Calculated properties

crystal  case  functional  remark  result
N_O in a-InGaZnO4  at an O site with original bond lengths of 1.84 and 1.88 Å (Ga–O) and 2.03 Å (Zn–O)  HSE06 hybrid DFT  a learned potential made the glass; not checked against measurements, and a related check on crystals missed; a single hole may be bound too weakly; one site in one model  effective correlation energy U -0.07 eV
a C dangling bond (backed by three Si, a C adatom over a second-layer C) near the interface of SiO2 on the polar faces of 4H-SiC  0.4 Å into the amorphous SiO2 from interface 1, the Si face, (0001), of 4H-SiC against SiO2  r2SCAN meta-GGA  one site in one model; the same calculation in HSE06 missed its lab check  effective correlation energy U (charge 0) 0.84 eV